Simulation summary

film of Ba₃As₂O₈(011̄2) (R3̄m) on BaSrTi₂O₆(100) (I4mm) [perovskite (110)] / r2SCAN+rVV10 / work of separation: 1.17 J/m² / shortest interfacial contact distance: 2.46 Å / dipole potential step across the interface: -0.10 eV
V3Ta on amorphous Al2O3 / r2SCAN with HSE06 band edges (remark: a learned potential made the glass; doubtful) / Schottky barrier height for holes: 4.574 eV
germanium replacing silicon at the interface between TaSi₂(101̄0) and Si(001), areal density 1.12 × 10¹⁴ cm⁻² / r2SCAN meta-GGA (remark: an idealized interface; this method failed its lab check) / change in the conduction-band Schottky barrier with dopant segregation (doped − undoped): -0.01 eV
Si₀.₃₁₂₅Ge₀.₆₅₆₂₅Sn₀.₀₃₁₂₅/Si interface, coherently strained to (001)-oriented Si / HSE06+SOC / conduction-band edge of Si above that of Si₀.₃₁₂₅Ge₀.₆₅₆₂₅Sn₀.₀₃₁₂₅: -0.229 eV / valence-band edge of Si₀.₃₁₂₅Ge₀.₆₅₆₂₅Sn₀.₀₃₁₂₅ above that of Si: 0.809 eV / calculated bandgap of Si₀.₃₁₂₅Ge₀.₆₅₆₂₅Sn₀.₀₃₁₂₅: 0.542 eV / calculated bandgap of Si: 1.123 eV
film of BaWO₄(101) (I4₁/a) on SnO₂(101) (P4₂/mnm) / r2SCAN+rVV10 / work of separation: 1.02 J/m² / shortest interfacial contact distance: 2.08 Å / dipole potential step across the interface: -2.17 eV
film of Nb(100) (Im3̄m) on GeSe(100) (Pnma) / r2SCAN+rVV10 (remark: this method failed a lab check: work of separation) / work of separation: 3.43 J/m²
Fd-3m Bi2Ir2O7(111) on P63/m Si3N4(0001) / r2SCAN+rVV10 (remark: this method failed a lab check: work of separation) / work of separation: 3.33 J/m²
gallium replacing germanium at the interface between PdGe(001) and Ge(111), areal density 1.2 × 10¹⁴ cm⁻² / HSE06 hybrid DFT (remark: a coarse k-mesh; an idealized interface; the same calculation in r2SCAN failed its lab check) / change in the conduction-band Schottky barrier with dopant segregation (doped − undoped): -0.02 eV
a-ZrO₂ with a crystalline MoZrC₂ overlayer / r2SCAN meta-GGA (remark: a learned potential made the glass; this method failed its lab check) / gate electrode EWF: 4.144 eV
BaZrO3/Ba0.5Pb0.5Zr0.5Sn0.5O3 on BaZrO3(001) / a dielectric-dependent hybrid+SOC (remark: this method failed a lab check: barrier for electrons) / conduction-band edge of Ba₀.₅Pb₀.₅Zr₀.₅Sn₀.₅O₃ above that of BaZrO₃: -0.208 eV
Ru(0001) (P6₃/mmc)/MgTa₂O₆(101) (P4₂/mnm) contact / r2SCAN+rVV10 with HSE06 band edges (remark: this method failed a lab check: a barrier's change between two metals on one substrate) / Schottky barrier height for electrons: 0.91 eV / Schottky barrier height for holes: 3.53 eV
Cd₀.₀₆₂₅Zn₀.₉₃₇₅O/Mg₀.₃₁₂₅Zn₀.₆₈₇₅O interface, coherently strained to (0001)-oriented GaN / HSE06+SOC (remark: this method failed a lab check: barrier for holes) / valence-band edge of Cd₀.₀₆₂₅Zn₀.₉₃₇₅O above that of Mg₀.₃₁₂₅Zn₀.₆₈₇₅O: 0.286 eV
β-Ga₂O₃(001) with a ZrSi overlayer / r2SCAN with HSE06 band edges (remark: this method failed its lab check) / Schottky barrier height for electrons: -0.13 eV / Schottky barrier height for holes: 4.31 eV
monolayer SnS2 on Cu3Au(111) / r2SCAN+rVV10 (remark: the sheet didn't stay whole) / unrelaxed W_sep: 1.474 J/m² / interlayer distance: 2.062 Å / contact work function: 4.783 eV / vacuum level change (sheet-covered minus bare surface): 0.353 eV
3C-SiC(110) with an Er overlayer / r2SCAN with HSE06 band edges (remark: this method failed its lab check; 4f levels left out) / Schottky barrier height for electrons: 0.65 eV / Schottky barrier height for holes: 1.57 eV; vs experiment: Er on SiC (6H): Schottky barrier for electrons 1.2 eV (single crystal, (0001) face, 298 K, n-type, Si-face, XPS)
film of Ni₂Si(001) (Pnma) on Cr₅B₃(101) (I4/mcm) / r2SCAN+rVV10 / work of separation: 5.02 J/m² / shortest interfacial contact distance: 1.99 Å / work function of Ni₂Si minus that of Cr₅B₃: -0.29 eV
film of Ta₂Se₃(101̄) (P2₁/m) on Co₂MnSi(110) (Fm3̄m) / r2SCAN+rVV10 / work of separation: 1.27 J/m² / shortest interfacial contact distance: 2.38 Å / work function of Ta₂Se₃ minus that of Co₂MnSi: -0.17 eV
film of HfO₂(100) (Pca2₁) on Ni(100) (Fm3̄m) / r2SCAN+rVV10 (remark: this method missed its lab check) / out-of-plane static ε_r of the film: 18.5
β-Ga₂O₃(100) with a MnSi overlayer / r2SCAN with HSE06 band edges (remark: this method failed its lab check) / Schottky barrier height for electrons: 0.35 eV / Schottky barrier height for holes: 3.84 eV
Nb₄N₅(001) (I4/m)/AlN(101̄0) (P6₃mc) contact / r2SCAN+rVV10 with HSE06 band edges (remark: this method failed a lab check: a barrier's change between two metals on one substrate) / Schottky barrier height for electrons: 2.58 eV / Schottky barrier height for holes: 3.06 eV
Si(110) with a TiCu overlayer / r2SCAN with HSE06 band edges (remark: this method failed its lab check) / Schottky barrier height for electrons: 0.37 eV / Schottky barrier height for holes: 0.75 eV
Cmcm YSi(010) on Cm B4C(010) / r2SCAN+rVV10 with HSE06 band edges (remark: this method failed a lab check: a barrier's change between two metals on one substrate) / Schottky barrier height for electrons: 2.07 eV / Schottky barrier height for holes: 1.71 eV
P63/mmc InGaO3(11-20) on F-43m ZnSe(110) / r2SCAN+rVV10 / work of separation: 0.82 J/m² / shortest interfacial contact distance: 1.94 Å / dipole potential step across the interface: -1.07 eV
Ge(111) with a NbB₂ overlayer / r2SCAN meta-GGA / interface energy: 1.33 J/m²